Computed values

[the study of a defect (r2SCAN, against HSE06's band edges)] ordered Mg₀.₆Zn₀.₄O (I4/mmm), point defect Cu_Mg: formation energy of the defect with the Fermi level at mid-gap, under growth conditions that favour it = 0.70 eV
[the study of a defect (r2SCAN+rVV10, against HSE06's band edges)] ordered Na₁.₅Li₁.₅Sb (P4̄m2), point defect Hᵢ: formation energy of the defect with the Fermi level at mid-gap, under growth conditions that favour it = 1.72 eV